Within PBE0-D3(BJ), gaseous BiI (remark: spin-orbit coupling is treated only roughly) is found to have a Bi-L bond length (L bound through I) of 2.767 Å, an IAO atomic charge at the Bi center of 0.20 e and a QTAIM atomic charge q(Bi) at the central atom of 0.36 e.